{"compound": "ordered AlSb0.75As0.25", "space_group": "P-43m", "method": "DFT-PBEsol", "density [g/cm³]": 4.117, "mean distance to the nearest neighbour [Å]": 2.567, "lattice constant a [Å]": 6.047, "mean distance from Al to its 4 nearest neighbours [Å]": 2.620}
{"compound": "ordered Mg0.875Zn0.125", "space_group": "P-6m2", "method": "DFT-PBE", "density [g/cm³]": 2.256, "mean distance to the nearest neighbour [Å]": 3.099, "lattice constant a [Å]": 6.280, "lattice constant c [Å]": 5.074, "mean distance from Mg to its 12 nearest neighbours [Å]": 3.131, "mean distance from Zn to its 12 nearest neighbours [Å]": 3.119}
{"compound": "S1 Se5 Te2 Ti3 W1", "space_group": "P3m1", "method": "rVV10", "density [g/cm³]": 6.011, "mean distance to the nearest neighbour [Å]": 2.626, "lattice constant a [Å]": 3.490, "lattice constant c [Å]": 26.44, "mean distance from Te to its 3 nearest neighbours [Å]": 2.781, "mean distance from S to its 3 nearest neighbours [Å]": 2.499}
{"compound": "TiBrCl3", "space_group": "P1", "method": "r2SCAN+D3(BJ)", "density [g/cm³]": 3.020, "mean distance to the nearest neighbour [Å]": 2.286, "lattice constant a [Å]": 6.040, "lattice constant b [Å]": 6.918, "lattice constant c [Å]": 6.919, "mean distance from Cl to its nearest neighbour [Å]": 2.275}
{"compound": "Ba1 O9 Pb2 Ti1 Zr2", "space_group": "P3m1", "method": "DFT-PBE", "density [g/cm³]": 7.219, "mean distance to the nearest neighbour [Å]": 2.139, "lattice constant a [Å]": 5.842, "lattice constant c [Å]": 7.206, "mean distance from Pb to its 3 nearest neighbours [Å]": 2.559, "mean distance from Ba to its 3 nearest neighbours [Å]": 2.800}
{"compound": "ordered InAs0.125P0.375Sb0.5", "space_group": "P3m1", "method": "DFT-PBE", "density [g/cm³]": 5.147, "mean distance to the nearest neighbour [Å]": 2.673, "lattice constant a [Å]": 8.924, "lattice constant c [Å]": 7.361, "mean distance from P to its 4 nearest neighbours [Å]": 2.652, "mean distance from As to its 4 nearest neighbours [Å]": 2.727}
{"compound": "HfZrTi2O8", "space_group": "I-4m2", "method": "DFT-PBE", "density [g/cm³]": 5.487, "mean distance to the nearest neighbour [Å]": 1.862, "lattice constant a [Å]": 6.823, "lattice constant c [Å]": 6.416, "mean distance from Zr to its 8 nearest neighbours [Å]": 2.258, "mean distance from Hf to its 8 nearest neighbours [Å]": 2.240}
{"compound": "Na4MgZnSi2O8", "space_group": "P1", "method": "DFT-r2SCAN", "density [g/cm³]": 3.038, "mean distance to the nearest neighbour [Å]": 1.834, "lattice constant a [Å]": 5.235, "lattice constant b [Å]": 5.468, "lattice constant c [Å]": 6.986, "mean distance from Mg to its 4 nearest neighbours [Å]": 1.943}